* freestanding ZrO2 membrane with (101) faces and 8 cation layers, derived from the polar oIII polymorph (Pca2_1), polar axis c, with 1 × (NH2⁻ added on the positive face and H⁺ added on the negative face) per 37 Å² cell: one-shot HSE06 on r²SCAN+rVV10 orbitals and geometries (remark: not checked against measurements; sensitive to the arrangement of H; the k-mesh can miss a band edge) ionization energy (IE) of the surface toward which the polarization points 6.83 eV, ionization energy of the negative polar surface 6.65 eV, EA (positive polar face) 1.77 eV, electron affinity χ of the negatively poled surface 1.59 eV, calculated bandgap energy (counting any surface states) 5.05 eV
* substrate-free HfO2 film 8 cation layers thick, cut parallel to the (010) plane of the monoclinic P21/c crystal, bare: HSE06 on r²SCAN+rVV10 geometries (remark: not checked against measurements; the k-mesh can miss a band edge) mean IE of the two faces 9.05 eV, mean electron affinity of the two faces 3.60 eV, calculated bandgap energy (counting any surface states) 5.45 eV